PtGe₄S₂Te₃ (space group Cm, No. 8) was studied in SevenNet-l3i5 (machine-learned potential), where its B0 equals 34 GPa.
PdCoGeSi₃ (space group R3m, No. 160) was studied in GGA-PBEsol, where its B0 equals 151 GPa.
Mn₃Fe₅ (space group I4/mmm, No. 139) was studied in MEAM (force field), where its B0 equals 154 GPa.
Within SevenNet-l3i5 (machine-learned potential), SnSc₂MgO₆ (space group R3, No. 146) is found to have a B0 of 155 GPa.
B₂PSb (space group R3m, No. 160) was studied in SG4, where its B0 equals 132 GPa.
Pd₅FeV₂ (space group P4̄m2, No. 115) was studied in MACE-MPA-0 (machine-learned potential), where its B0 equals 160 GPa.
Ga₂Ni₄GdLa (space group P6̄m2, No. 187) was studied in PET-OMat-S (machine-learned potential), where its B0 equals 80 GPa.
Within SevenNet-l3i5+D3(BJ) (machine-learned potential), Sn₄HfSe₁₀ (space group P3̄m1, No. 164) is found to have a B0 of 32 GPa.